Calculated properties

Compound, Symmetry, Case, Functional, Density of states within about 0.2 eV of the Fermi level [states/eV per atom]
Mg₂RhIn, Cmcm, +3.6% shear strain between [001] and [010], LDA, 0.437